Simulation summary

Within RPBE harmonic vibrations, Rh<sub>3</sub>Ag/Rh(111) (ε = +2%, T = 200 °C) is found to have a vibrational frequency of the C–O stretch of CO on the atop site of 2012 1/cm.
Within RPBE harmonic vibrations, Rh<sub>3</sub>Cu/Ir(111) (ε = −0.3%, T = 180 °C) is found to have a vibrational frequency of the C–O stretch of CO on the atop site of 2018 1/cm.